Simulation summary

According to DFT-r2SCAN, Nb<sub>2</sub>GeO<sub>6</sub> (#15) (lattice fixed to that of Nb<sub>2</sub>SnO<sub>6</sub>) has an electron effective mass m* of 1.37 m_e.
According to TM, ReTaTe<sub>4</sub> (#59) has an electron effective mass m* of 0.95 m_e.
According to rSCAN, lead zirconate (#99) has an electron effective mass m* of 0.33 m_e.
At the DFT-r2SCAN level, BaSbH (#1) ((010) biaxial strain, ε = -1.5%) (remark: doubtful) shows an electron effective mass m* of 0.18 m_e.
At the BLYP level, InGaZnO4 (R3m) (-3% biaxial strain in the (11-20) plane) shows an electron effective mass m* of 0.18 m_e. Experimentally, unstrained InGaZnO4 (amorphous) has an electron mass of 0.34 m_e.
At the rVV10 level, Tl<sub>4</sub>SrBaO<sub>4</sub> (#10) shows an electron effective mass m* of 0.27 m_e.
At the DFT-HSE06 level, Au2Ga2S3Te (C2) shows an electron effective mass m* of 0.17 m_e.
At the DFT-PBEsol level, HfZrSn2O8 (P422) shows an electron effective mass m* of 0.44 m_e.
According to DFT-HSE06, HgCu<sub>2</sub>GeS<sub>3</sub>Se (#8) has an electron effective mass m* of 0.13 m_e.
According to EV93, corundum-type In2O3 (R-3c) (-4.5% uniaxial strain along [1-100]) has an electron effective mass m* of 0.20 m_e. In experiments on unstrained In2O3 (Ia-3), the electron mass is 0.3 m_e (crystalline).
At the mBJ level, lithium orthoniobate (#13) shows an electron effective mass m* of 2.30 m_e.
According to DFT-r2SCAN, NbCuO<sub>3</sub> (#12) (remark: doubtful) has an electron effective mass m* of 2.01 m_e.